Computed values

With HSE06, we obtain for magnesium on the silicon site complexed with vanadium on the silicon site in 4H-silicon carbide (4H polytype, charge 0, spin 1/2, on the hexagonal site of Si and the quasi-cubic site of Si, about C1 symmetry, nucleus: Si with 4 C at 1.85 to 1.89 Å, 1.85 Å from the atom with the most spin, the higher in isotropic coupling's size of 2 such) (remark: the isotropic part lacks core polarization) a ²⁹Si A-tensor principal component of least magnitude of 26.0 MHz, an intermediate-magnitude principal value of the ²⁹Si hyperfine tensor of 30.4 MHz and a largest-magnitude principal value of the ²⁹Si hyperfine tensor of 31.9 MHz. With HSE06, we obtain for hafnium on the silicon site complexed with magnesium on the silicon site in β-silicon nitride (charge -1, spin 1/2, about Cs symmetry, nucleus: Si with 4 N at 1.64 to 1.77 Å, 3.43 Å from the atom with the most spin, mean of 2 alike) (remark: the isotropic part lacks core polarization) a ²⁹Si A-tensor principal component of least magnitude of 2.64 MHz, an intermediate-magnitude principal value of the ²⁹Si hyperfine tensor of 4.03 MHz and a largest-magnitude principal value of the ²⁹Si hyperfine tensor of 4.17 MHz. With HSE06, we obtain for a substitutional gold impurity complexed with the lithium interstitial in diamond cubic silicon (charge -1, spin 1/2, about C1 symmetry, nucleus: Si with 3 Si at 2.34 to 2.37 Å, 1 Au at 2.44 Å and 1 Li at 2.71 Å, with the most spin) (remark: the isotropic part lacks core polarization) a ²⁹Si A-tensor principal component of least magnitude of -151 MHz, an intermediate-magnitude principal value of the ²⁹Si hyperfine tensor of -152 MHz and a largest-magnitude principal value of the ²⁹Si hyperfine tensor of -242 MHz. With HSE06, we obtain for tin on the germanium site complexed with a vacancy on the silicon sublattice in zinc-blende Si$_{0.5}$Ge$_{0.5}$ (an ordered alloy, charge 0, spin 1, about C3v symmetry, nucleus: Si with 3 Ge at 2.39 to 2.44 Å and 1 Sn at 2.70 Å, 4.31 Å from the atom with the most spin, mean of 3 alike) (remark: the ground state is unsure; probably depends on the cell's size; the isotropic part lacks core polarization) a ²⁹Si A-tensor principal component of least magnitude of -20.9 MHz, an intermediate-magnitude principal value of the ²⁹Si hyperfine tensor of -21.0 MHz and a largest-magnitude principal value of the ²⁹Si hyperfine tensor of -33.6 MHz. With HSE06, we obtain for Ge on Hf's site in HfSiO4 in I41/amd (charge +1, spin 1/2, about C1 symmetry, nucleus: Si with 4 O at 1.57 to 1.67 Å, 1.67 Å from the atom with the most spin) (remark: the isotropic part lacks core polarization) a ²⁹Si A-tensor principal component of least magnitude of 25.7 MHz, an intermediate-magnitude principal value of the ²⁹Si hyperfine tensor of 27.4 MHz and a largest-magnitude principal value of the ²⁹Si hyperfine tensor of 28.3 MHz. With HSE06, we obtain for the iridium interstitial in quartz (silica) in P3$_2$21 (charge 0, spin 1/2, about C1 symmetry, nucleus: Si with 4 O at 1.64 to 2.03 Å and 1 Ir at 2.25 Å, 2.25 Å from the atom with the most spin) (remark: the isotropic part lacks core polarization) a ²⁹Si A-tensor principal component of least magnitude of 33.0 MHz, an intermediate-magnitude principal value of the ²⁹Si hyperfine tensor of 33.9 MHz and a largest-magnitude principal value of the ²⁹Si hyperfine tensor of 35.9 MHz.